At the RPBE-D3//r2SCAN+rVV10 level, atomic O on bare m-HfO2 (-111) (coverage 0.76 per nm²) (remark: not checked against measurements) shows an adsorbate binding energy Eb (more negative = stronger binding) of -2.47 eV and an adsorption energy per half O2 molecule consumed, free O2 as reference of 0.43 eV. At the LAK on r2SCAN geometries level, an H atom (neighbours Zn at 1.76 Å (which has 4 O), Zn at 1.81 Å (3 O), Zn at 2.11 Å (4 O); nearest O at 2.32 and 2.52 Å) with the most spin in its sphere at interstitial H (charge 0; as H on metal; nearest metals Zn at 1.8 Å, Zn at 1.8 Å, Zn at 2.1 Å, Zn at 2.4 Å and Ga at 3.0 Å) in amorphous multicomponent oxide with In, Ga and Zn cations in a mole ratio of 1:3:6 (remark: a learned potential made the glass; the structure isn't a minimum in HSE06; this form is never the stable one in HSE06) shows a one-third of the trace of the ¹H hyperfine tensor of 550 MHz, a smallest-magnitude principal value of the ¹H hyperfine tensor of 548 MHz, a principal hyperfine parameter Aii of ¹H (second largest in magnitude) of 550 MHz and a largest-magnitude eigenvalue of the ¹H hyperfine matrix of 552 MHz. At the ωB97M(2) with measured sublimation enthalpies level, the reaction Ru(acac)2(CO)2(g) + 6 H2O(g) → Ru(s) + 12 CO(g) + 13 H2(g) (acac: acetylacetonate) (remark: the same calculation in ωB97M-V missed its lab check) shows a reaction enthalpy at 298 K of 13.10 eV. At the r2SCAN+rVV10 level, the reaction H(surface) + HBr(g) → Br(surface) + H2(g) on Si0.5Ge0.5(100)-(2×1), with one H on each dimer atom, after replacing 0.8 H per nm² by Br (1.23 nm² cell) (remark: this method missed its lab check on metals; one random arrangement of the alloy) shows a mean energy of reaction for building up this coverage from zero of -0.93 eV. At the harmonic transition-state theory on rev-vdW-DF2 level, MoOCl4* + SiH3* → MoOCl3* + SiH3Cl* on Mo(321) (remark: this method missed its lab check on barriers; only an estimate, as no saddle converged; further bonds break past the saddle) shows a base-10 logarithm of the per-site forward rate constant in s⁻¹ at 200 °C and unit coverages of 6.1, a base-10 logarithm of the per-site forward rate constant in s⁻¹ at 300 °C and unit coverages of 7.3, a base-10 logarithm of the per-site forward rate constant in s⁻¹ at 400 °C and unit coverages of 8.2 and a log10 of the reverse rate constant in s⁻¹ at 300 °C, per site at unit coverages of 8.6. At the r2SCAN + transition-state theory with r2SCAN vibrations level, RuAl in Pm-3m (stoichiometric crystal) (remark: this method missed its lab check on diffusion in compounds; uses lower magnetic states in which it wasn't relaxed; a lower path may exist) shows a local Arrhenius slope at 300 °C, as an activation energy, of the net-transport (not tracer) diffusivity of Al of 4.67 eV, a lg D of Al at 100 °C, mass-transport diffusivity rather than tracer diffusivity, D in cm² s⁻¹ of -63.4, a lg D of Al at 300 °C, mass-transport diffusivity rather than tracer diffusivity, D in cm² s⁻¹ of -41.4, a lg D of Al at 400 °C, mass-transport diffusivity rather than tracer diffusivity, D in cm² s⁻¹ of -35.3, an Arrhenius prefactor of the net-transport (non-tracer) diffusivity of Al of 0.5 cm²/s and an activation volume for net-transport (non-tracer) diffusion of Al of 1.35 atomic volumes. According to hybrid DFT (HSE06), sulfur at the oxygen position in tausonite (SrTiO3) (remark: the host's gap is unsure) has a charge-state transition level (0/4+) referenced to the VBM of 1.63 eV and a charge-state transition level (0/4+) under the CBM of 1.70 eV. At the PBE0-D3(BJ) on r2SCAN+rVV10 geometries level, the reaction Si-H + HF → Si-F + H2 of one molecule with one Si-H bond in a-SiCN:H with 39 at.% H (modeled as Si36N22C28H54) (at one 1.5 Å bond picked as typical, with the attacked Si bonded to 1 H, 1 N and 2 C, and the leaving H to 1 Si) (remark: the same calculation in r2SCAN+rVV10 missed its lab check on reaction energies; the glass is a bond-switching model) shows an energy change on reaction (starting from the free gas and the empty glass, by-product lost to the gas phase, negative if energetically favoured) of -1.34 eV. At the rev-vdW-DF2 on r2SCAN+rVV10 geometries level, one W atom on free-standing monolayer 1H-WSe2 with a vacancy of one W and three of its Se neighbours (cut from the upper face) (remark: the same calculation in r2SCAN+rVV10 missed its lab check) shows a binding energy at the most stable site, relative to the free atom (positive = bound) of 9.19 eV, a saddle-point energy for passing through, measured from the free-atom limit of -7.73 eV, a most favorable site energy, adatom on the perfect sheet as reference of -7.87 eV and a ΔETS for passing through the sheet (ref. adatom on pristine sheet) of -6.41 eV. At the DFT (r2SCAN) level, an O atom (bonded to 3 In and 1 Zn; 3.13 Å from the defect) at an O vacancy holding one H (charge -1; as H on metal; the missing O was bonded to 1 In, 1 Ga and 1 Zn; nearest metals In at 1.6 Å, Ga at 1.7 Å, Zn at 2.5 Å, Zn at 2.7 Å and Ga at 3.7 Å) in amorphous InGaZnO4 (remark: such values missed their lab check; a learned potential made the glass; metals trap two of the electrons, and in HSE06 such forms are almost never as stable as charge +1; the sign means little, as η is near 1) shows a ¹⁷O C_Q of -2.58 MHz and a quadrupolar asymmetry parameter ηQ of 1. At the PBE0-D3(BJ)//ωB97X-D3(BJ) level, the gas-phase dissociation SnH3(OMe) → SnH3 + OCH3 (remark: not checked against measurements) shows a BDE at 0 K of 3.06 eV. According to rev-vdW-DF2//r2SCAN+rVV10, the etch reaction HfF4(s) + 3 CF3COOH(g) → HfF(CF3COO)3(g) + 3 HF(g) of periodic bulk crystal of HfF4 in C2/c (remark: only r2SCAN+rVV10 has a lab check's verdict) has a ΔE_rxn per atom removed (overall reaction) of 2.64 eV. At the PBE0-D3(BJ)//ωB97X-D3(BJ) level, gaseous Mo(MeCp)(CO)2⁺ (triplet, cation of: dicarbonyl(methylcyclopentadienyl)molybdenum) (remark: the singlet is spin-contaminated, so the true gap may differ much; a ground state's spin is unsure) shows an electronic energy difference (singlet minus triplet) of 0.04 eV. At the RPBE level, interstitial B at the RuAl(110)/N-terminated TiN(111) interface (one solute atom per 1.64 nm², matched at 13:21 surface cells, rotated by 11.3°, TiN strained by 1.7% and -1.2%) (remark: the same calculation in r2SCAN missed its lab check; an idealized interface, with no sites tried inside the TiN) shows a Rice-Wang strengthening energy per solute atom (positive = strengthening, negative = embrittling), solute remaining on the RuAl surface of -0.11 eV. According to r2SCAN-D4//ωB97X-D3(BJ), the gas-phase dissociative electron attachment e⁻ + ZnEt(nPr) → ZnEt + nPr⁻ (remark: not checked against measurements) has a minimum energy thermochemically required for the reaction at 0 K of 2.82 eV. At the DFT (r2SCAN) level, the recoil ejection of SiF from the surface of Cl-passivated Si(100)-2×1 (one Cl on every dimer atom) after Cl-to-F exchange at an areal density of 5.1 nm⁻² (kick along the outward normal to the group SiF as a whole, which has 3 Si-Si bonds to the surface and whose Si lies 1.93 Å below the highest atom, 1.18 nm² cell at 0 K) shows a mean length of its Si-Si bonds to the surface (before the kick) of 2.37 Å, a Si-F bond length within the group (before the kick) of 1.61 Å and a group Bader charge q_Bader before recoil of -0.03 e. According to DFT (PBEsol), S substitution for Si at the (110) TB in MnP-type NiSi (one solute atom per 0.68 nm²) (remark: not checked against measurements; the fracture surfaces are metastable) has a Rice-Wang change in cleavage work per impurity atom (negative when embrittling), impurity at its minimum-energy site on either cleaved surface of -2.13 eV. At the harmonic transition-state theory on optB88-vdW//rev-vdW-DF2 level, the dissociation of adsorbed AlH2F into adsorbed AlHF and H on W(110) (remark: the same calculation in rev-vdW-DF2 missed its lab check on barriers; no saddle, as the path falls straight to the products) shows a 200 °C forward rate constant, log10(k/s⁻¹) of 12.8, a 300 °C forward rate constant, log10(k/s⁻¹) of 12.9, a 400 °C forward rate constant, log10(k/s⁻¹) of 12.9, a log10 of the reverse rate constant in s⁻¹ at 300 °C, per site at unit coverages of 11.7 and a reactive sticking coefficient at 300 °C (log10) of 0.0. According to ωB97M-V//ωB97X-D3(BJ), gaseous BiH (name: bismuth monohydride) has an AIE of 8.01 eV. According to DFT (r2SCAN), an O atom (bonded to 1 In and 3 Zn; 2.83 Å from the defect) at an O vacancy holding one H (charge -1; as H on metal; the missing O was bonded to 2 In and 2 Zn; nearest metals In at 1.6 Å, In at 1.9 Å, In at 2.5 Å, Zn at 2.5 Å and Zn at 2.8 Å) in amorphous multicomponent oxide with In, Ga and Zn cations in a mole ratio of 5:1:6 (remark: not checked against measurements; a learned potential made the glass; it may ionize in a larger cell; metals trap two of the electrons, and in HSE06 such forms are almost never as stable as charge +1; includes a lasting rearrangement of the glass; without the cell's charged background, about 0.2 eV higher per unit of positive charge; with the core hole its sign may differ) has an O 1s XPS binding energy shift (initial-state approximation) referenced to the mean of all O sites in the defect-free film of 0.52 eV and a defect-induced initial-state shift in the O 1s binding energy of the same atom of 0.20 eV. According to r2SCAN+rVV10, polar orthorhombic (Pca21) ZrO2 with Y on 6.25% of the cation sites and compensating vacancies on 1.56% of the O sites ((111) film at 0% biaxial strain, one quasi-random Zr30Y2O63 cell) has a V per cation of 34.27 Å^3, an average anion off-centring along the polar direction, relative to the fluorite sites of 0.268 angstrom and a mean in-plane stress (tensile positive) of 0.1 GPa. According to DFT (PBEsol), Gd-doped monoclinic Hf0.5Zr0.5O2 (P21/c) with Gd on 6.25% of cation sites and charge-compensating vacancies on 1.56% of O sites (clamped to the polar phase's (001) plane at +2% biaxial strain, in its own lowest orientation, one quasi-random Hf15Zr15Gd2O63 cell) (remark: not checked against measurements) has a one third of the trace of the static dielectric tensor at fixed strain of 19.1, a static out-of-plane κ at fixed strain, long and twofold axes in the film plane of 21.5, an ε∞ (mean) of 5.03, a smallest principal component of the clamped static dielectric tensor of 16.5, a median principal value of the static relative permittivity tensor, constant strain of 19.3 and a maximum principal value of the clamped static dielectric tensor (constant strain) of 21.5. At the HSE06 on r2SCAN geometries level, an O atom (bonded to 3 In; 3.13 Å from the defect) at an O vacancy holding two H (charge 0; as two H on metals; the missing O was bonded to 2 In, 1 Ga and 1 Zn; nearest metals In at 2.1 Å, In at 2.1 Å, Ga at 2.3 Å, Zn at 2.8 Å and Ga at 3.3 Å) in amorphous In-Ga-Zn oxide (In:Ga:Zn = 3:1:2) (remark: such values missed their lab check; a learned potential made the glass; includes a lasting rearrangement of the glass) shows a ¹⁷O C_Q of 4.29 MHz. According to RPBE-D3//r2SCAN+rVV10, HfCp2Me2 adsorbed on α-cristobalite SiO2(101) with 4.9 single silanols per nm² (coverage 0.61 per nm², intact) (remark: the same calculation in r2SCAN+rVV10 missed its lab check) has an adsorbate binding energy Eb (more negative = stronger binding) of -0.75 eV. At the DFT (r2SCAN) level, an O atom (bonded to 1 Al at 1.80 Å, 1 W at 2.01 Å and 1 Zr at 2.20 Å; bonded to the added Al; 1.9 Å into the orthorhombic Hf0.5Zr0.5O2 from the electrode's outer plane that the polarization points towards) at Al on Zr's site (3.1 Å into the orthorhombic Hf0.5Zr0.5O2 from the electrode's outer plane that the polarization points towards) in a stack of W(001)/orthorhombic Hf0.5Zr0.5O2/W(001) stack with 6.0 extra O atoms per nm² (remark: one small model of the interface; the stack has a lower, rebuilt form) shows a ground-state QTAIM charge of O of -1.42 e and a screening charge (electrons gained) on the core-hole atom in bands within roughly 1 eV of EF of -0.03. At the ωB97M-V//ωB97X-D3(BJ) level, the gas-phase dissociative ionization e⁻ + LaCl2(SMe) → LaCl2⁺ + SMe + 2 e⁻ (remark: not checked against measurements) shows a minimum energy thermochemically required for the reaction at 0 K of 9.65 eV. According to DFT (r2SCAN), an O atom (bonded to 2 Ga and 2 Zn; 2.82 Å from the defect) at interstitial H (charge +1; as a hydroxyl; nearest metals Zn at 2.2 Å, Ga at 2.4 Å, Zn at 2.4 Å, In at 2.6 Å and In at 2.8 Å) in amorphous In-Ga-Zn oxide (In:Ga:Zn = 2:1:1) (remark: not checked against measurements; a learned potential made the glass; without the cell's charged background, about 0.2 eV higher per unit of positive charge; with the core hole its sign may differ) has an O 1s XPS binding energy shift (initial-state approximation) referenced to the mean of all O sites in the defect-free film of 1.00 eV and a defect-induced initial-state shift in the O 1s binding energy of the same atom of 0.04 eV. At the DFT (r2SCAN) level, a Ga atom (neighbours O at 1.85, 1.92, 1.93, 1.98 and 2.02 Å; nearest metal Ga at 2.79 Å; 4.83 Å from the defect) at an O vacancy (charge +1; the missing O was bonded to 3 Ga and 1 Zn; nearest metals Ga at 1.6 Å, Ga at 1.9 Å, Zn at 2.6 Å, Ga at 2.8 Å and Ga at 3.6 Å) in Ga-Zn-O in the amorphous phase (Ga:Zn at. ratio 5:1) (remark: a learned potential made the glass; this form is never the stable one in HSE06) shows a Ns↑ − Ns↓ in the atom's PAW sphere of 0.001 electrons, a p-electron spin moment of the atom within its PAW sphere of 0.001 electrons and an on-site d spin population (PAW sphere) of 0.001 electrons. According to r2SCAN + T-matrix and Boltzmann transport, beryllium at the aluminum position in corundum (Al2O3) (charge +3, Be relaxed off the site, no free-carrier scattering, 1e20 defects/cm³, averaged over directions) (remark: this method missed its lab check on dopants that give free carriers) has a lattice thermal conductivity at 300 K with defect scattering from the mass difference only of 38.4 W/m-K. According to LAK on r2SCAN geometries, an In atom (bonded to 7 O at 2.20 to 2.55 Å) in amorphous In-Ga-Zn oxide (In:Ga:Zn = 3:1:1) (defect-free, quenched sample 2) (remark: such values missed their lab check, which had only other elements; a learned potential made the glass) has a ¹¹⁵In nuclear quadrupole coupling constant (C_Q) of 158 MHz. According to r2SCAN molecular dynamics, the recoil ejection of S from the surface of MoS2 monolayer (kick along the outward normal to the S atom, which has 3 S-Mo bonds to the surface and is outermost, 1.40 nm² cell at 0 K, one trajectory after a recoil of 6.535 eV) has an instantaneous restoring force experienced by S at time 8.77 fs of 4.18 eV/Å, an instantaneous restoring force experienced by S at time 19.62 fs of 3.99 eV/Å, an instantaneous restoring force experienced by S at time 35.22 fs of 3.00 eV/Å, an instantaneous restoring force experienced by S at time 55.25 fs of 0.55 eV/Å and an instantaneous restoring force experienced by S at time 84.97 fs of 0.27 eV/Å. According to rev-vdW-DF2 with spin-orbit coupling, a 3-layer stack of BN in Ab Bc Ca stacking (sites lettered from the bottom, anions in capitals) (remark: not checked against measurements) has a contribution of layer 2 from the bottom to the conduction band minimum of 42 % and a contribution of layer 3 from the bottom to the conduction band minimum of 44 %.